DFT results

Crystal & Symmetry & System & Functional & Volume [Å³ per atom] \\
\hline
SrPtSi3 & I4mm & - & PBEsol & 18.2 \\
CuNa$_5$N$_2$ & I4/mmm & uniaxial strain ∥ [001]: +1% & LDA & 21.9 \\
IrPO$_2$F$_6$ & Cmmm & - & HSE06+D3 & 13.5 \\
Ag2InSbSe4 & Fmm2 & - & r2SCAN & 27.9 \\
ZnRuLaSr$_3$O$_8$ & Amm2 & - & r2SCAN & 13.9 \\
Sc$_2$CF$_2$ & P$\bar{3}$m1 & - & vdW-DF-cx & 12.7 \\
NiPdSe2 & Pnnm & - & PBEsol & 16.5 \\
ordered AlP$_{0.8}$Sb$_{0.2}$ & R3m & - & PBEsol & 22.0 \\